DFT results

r2SCAN predicts that an extra Rh atom in amorphous Zn2SiO4 (charge +1, mean over cells) (remark: not checked against measurements; a learned potential made the glass; a lower path may be missing) has an E$_m$ (10 Å, from lowest-energy site) of 2.58 eV.
HSE06 on r²SCAN geometries predicts that ordinary-density a-SiO$_2$ from a bond-switching model, with one extra Mo atom (charge 0, mean over cells) (remark: not checked against measurements; the glass is a bond-switching model) has an E$_m$ (10 Å, from lowest-energy site) of 2.17 eV.
r²SCAN+rVV10 on r²SCAN geometries predicts that an extra Co atom in amorphous HfSiO4 (charge 0, mean over cells) (remark: not checked against measurements; a learned potential made the glass; charge or spin leaves the guest in some cells; an electronic state is unsure) has an E$_m$ (10 Å, from lowest-energy site) of 1.21 eV.
r2SCAN gives an interstitial Cu impurity in carbon-doped silicon oxide (SiCOH) with 2 CH3 per 3 Si (charge 0, mean over cells) (remark: not checked against measurements; the glass is a bond-switching model; charge or spin leaves the guest in some cells; a lower path may be missing) an E$_m$ (10 Å, from lowest-energy site) of 1.05 eV.